Simulation summary

Task: estimate the r2SCAN+rVV10 result for one CO molecule in low-density amorphous SiO2 (saddle point at a single cell's diffusion bottleneck, in an Si8O8 ring, centered 2.76 Å from the closest atom of the guest-free glass, closest contact d(C–O) = 2.85 Å) (remark: the glass is a bond-switching model).
Answer: ω_harm of the guest (highest mode, fixed host) 2190 cm^-1, harmonic vibrational frequency of the guest's 2nd highest mode with the glass atoms frozen 160 cm^-1, 3rd highest harmonic normal-mode frequency of the gas species with the glass network fixed 150 cm^-1, harmonic wavenumber ν̃ of the 4th highest guest mode in a rigid glass matrix 100 cm^-1 and harmonic wavenumber ν̃ of the 5th highest guest mode in a rigid glass matrix 40 cm^-1

Q: What does r2SCAN+rVV10 give for one CH4 molecule in amorphous SiBCN containing 8 atomic percent hydrogen (modeled as Si28B24N54C8H10) (energetically preferred site in one glass model, centered 2.42 Å from the nearest atom of the unperturbed network, closest approach H–H at 2.20 Å, guest at rest) (remark: the glass is a bond-switching model; for the intact gas, which may also react with the glass)?
A: The harmonic wavenumber ν̃ of the 7th highest guest mode in a rigid glass matrix is 1320 cm^-1, the harmonic wavenumber ν̃ of the 8th highest guest mode in a rigid glass matrix is 1310 cm^-1, the harmonic wavenumber ν̃ of the 9th highest guest mode in a rigid glass matrix is 1310 cm^-1, the harmonic wavenumber ν̃ of the 10th highest guest mode in a rigid glass matrix is 280 cm^-1, the harmonic wavenumber ν̃ of the 11th highest guest mode in a rigid glass matrix is 180 cm^-1 and the harmonic wavenumber ν̃ of the 12th highest guest mode in a rigid glass matrix is 150 cm^-1.

Q: What does r2SCAN+rVV10 give for one HCl molecule in OSG network (SiCOH) of composition Si27C18O45H54 with 1.5 silicon atoms per CH3 group (most stable site in a single supercell, center 2.67 Å from the nearest unperturbed host atom, shortest guest–host distance d(H–O) = 1.80 Å, static) (remark: the glass is a bond-switching model)?
A: The ω_harm of the guest (highest mode, fixed host) is 2540 cm^-1, the harmonic vibrational frequency of the guest's 2nd highest mode with the glass atoms frozen is 600 cm^-1, the 3rd highest harmonic normal-mode frequency of the gas species with the glass network fixed is 440 cm^-1, the harmonic wavenumber ν̃ of the 4th highest guest mode in a rigid glass matrix is 130 cm^-1, the harmonic wavenumber ν̃ of the 5th highest guest mode in a rigid glass matrix is 90 cm^-1 and the harmonic wavenumber ν̃ of the 6th highest guest mode in a rigid glass matrix is 50 cm^-1.

Task: estimate the r2SCAN+rVV10 result for one triplet O2 molecule in amorphous Si4O5N2 (at one cell's lowest site, centred 3.04 Å from the nearest atom of the undisturbed glass, closest contact O to O 3.00 Å, at rest) (remark: a learned potential made the glass; the search can miss sites where the gas takes an electron or reacts).
Answer: ω_harm of the guest (highest mode, fixed host) 1630 cm^-1, harmonic vibrational frequency of the guest's 2nd highest mode with the glass atoms frozen 100 cm^-1, 3rd highest harmonic normal-mode frequency of the gas species with the glass network fixed 80 cm^-1, harmonic wavenumber ν̃ of the 4th highest guest mode in a rigid glass matrix 70 cm^-1, harmonic wavenumber ν̃ of the 5th highest guest mode in a rigid glass matrix 60 cm^-1 and harmonic wavenumber ν̃ of the 6th highest guest mode in a rigid glass matrix 50 cm^-1